First-principles data

- Sn2Ge3SeTe4 (space group Cm), neutral point defect Va_Te (site 3 of 4), 30-atom cell, μi = μi(pure element): r2SCAN+rVV10 E_form 2.27 eV
- anti-B-sesquioxide-type Mg3N2 (space group C2/m), neutral Mg vacancy (site 4 of 5), 45-atom cell, Mg-rich: DFT-HSE06 (remark: doubtful: it includes the strain energy of another functional's geometry) E_form 5.31 eV
- Ta3W2N5 (space group P-6m2), neutral point defect Va_Ta (site 1 of 2), 40-atom cell, μi = μi(pure element): vdW-DF (remark: doubtful: it includes the strain energy of another functional's geometry) E_form 0.50 eV
- Fe3Ni4Ga (space group I4/mmm), neutral point defect Ga_Fe (next to 4 Ga and 8 Ni), 32-atom cell, μi = μi(pure element): DFT-PBEsol E_form -0.23 eV
- ZrTi2Pt9 (space group P4/mmm), neutral point defect Va_Pt (site 3 of 4), 24-atom cell, μi = μi(pure element): DFT-HSE06 (remark: doubtful: it includes the strain energy of another functional's geometry) E_form 2.56 eV
- Al3B2As5 (space group Cm), neutral point defect Va_B, 30-atom cell, μi = μi(pure element): r2SCAN+rVV10 (remark: doubtful: it includes the strain energy of another functional's geometry) E_form 1.88 eV
- HfI4 (space group P-1), neutral Hf vacancy, 30-atom cell, Hf-rich: HSE06+D3(BJ) (remark: doubtful: it includes the strain energy of another functional's geometry) E_form 6.53 eV
- MgAl4O7 (space group C2/c), neutral point defect Va_Al (site 1 of 2), 48-atom cell, μi = μi(pure element): TM (remark: doubtful: it includes the strain energy of another functional's geometry) E_form 12.00 eV
- SrCO3 (space group Imm2), neutral point defect Va_O (4-fold site), 30-atom cell, μi = μi(pure element): N12 (remark: doubtful: it includes the strain energy of another functional's geometry) E_form 4.79 eV
- Mg3Au12In (space group P4/mmm), neutral point defect Au_i, 32-atom cell, μi = μi(pure element): BLYP (remark: doubtful: it includes the strain energy of another functional's geometry) E_form 5.12 eV
- MgHgZn4S6 (space group P3m1), neutral Hg-on-Zn antisite (site 1 of 4), 36-atom cell, from the pure elements: SCAN+rVV10 (remark: doubtful: it includes the strain energy of another functional's geometry) E_form 1.49 eV
- HfTi3C2N2 (space group R-3m), neutral point defect O_i, 32-atom cell, μi = μi(pure element): DFT-HSE06 (remark: doubtful: it includes the strain energy of another functional's geometry) E_form 2.19 eV
- Pt2Ag3 (space group P2/m), neutral point defect Va_Ag (site 3 of 3), 30-atom cell, Pt-rich growth conditions: DFT-r2SCAN E_form 0.96 eV
- LuHCl, neutral point defect Va_H in a sheet, 24-atom cell, μi = μi(pure element): r2SCAN+SOC E_form 0.82 eV
- V15Ru (space group Pm-3m), neutral point defect Va_V (site 1 of 4), 32-atom cell, Ru-rich growth conditions: PET-MAD-S 1.6 (machine-learned potential) E_form 3.27 eV
- Mg5Ag6Al (space group C2/m), neutral point defect Mg_Ag (next to 6 Ag, 2 Al and 6 Mg), 24-atom cell, μi = μi(pure element): DFT-HSE06 (remark: doubtful: it includes the strain energy of another functional's geometry) E_form 0.55 eV